PBEsol on HSE06 geometries predicts that the Liᵢ-Mn_Ga associate in GaN (gallium(III) nitride) (charge +1, spin 2, about C1 symmetry, nucleus: Ga with 4 N at 1.89 to 2.01 Å and 1 Li at 2.33 Å, 3.4 Å from the atom with the most spin) (remark: the isotropic part lacks core polarization) has an A_iso(⁶⁹Ga) of 24.1 MHz and a Ga-69 dipolar hyperfine constant A_dip (A∥ = A_iso + 2A_dip) of 1.19 MHz. HSE06-D3(BJ)//r2SCAN+rVV10 with a ωB97M-V cluster correction gives the etch step (*Si)2(*SiI)SiI + HF(g) → (*Si)2SiIF + *SiHI (HF breaking the Si-Si dimer bond) on Si(100)-(2×1), with one I on each dimer atom (1.18 nm² cell) (remark: not checked against measurements; includes the strain of a crowded layer) an energy of adsorption before reaction (negative = favourable) of -0.20 eV and an energy of reaction (infinitely separated reactants to product) of 0.14 eV. optB86b-vdW on r2SCAN geometries gives the Pt_Al defect in AlOs in No. 221 (remark: not checked against measurements) a heat of solution of platinum (references: bulk Pt and bulk Al) of 1.71 eV. RPBE gives the Zr-doped (11-21)[1-100] symmetric tilt GB in hcp Ru (area per solute atom of 0.84 nm²) (remark: only its sign in r2SCAN was checked against measurements) a ΔW_sep per solute atom (Rice-Wang), solute at the most stable site of either fracture surface, negative for embrittlement of -1.21 eV.